First-principles data

At the r²SCAN+rVV10 level, La2OsZn (space group Fm-3m) shows a mean atomic volume of 23.7 Å³ per atom.
According to VASP (PBEsol, Makov-Payne), threefold vacancy beside Ti in HfO2 at Δμ(O) = −3 eV has a relaxation energy of the first added electron of 0.955 eV, a vertical trap depth of the first electron of 2.40 eV and a binding energy (BE) of 0.485 eV.